{"compound": "CsKTi2O12I2", "space_group": "C2", "method": "DSH", "calculated minimum direct band gap [eV]": 5.725}
{"compound": "TiSiO4", "space_group": "Cmmm, #65", "system": "keeping the GeSiO4 lattice", "method": "GW (G0W0 from HSE06)", "calculated minimum direct band gap [eV]": 3.426}
{"compound": "AlB4N5", "space_group": "Imm2, #44", "method": "HSE", "calculated minimum direct band gap [eV]": 4.736}
{"compound": "C28H26Ge2", "space_group": "P-1, #2", "method": "TASK", "calculated minimum direct band gap [eV]": 1.237}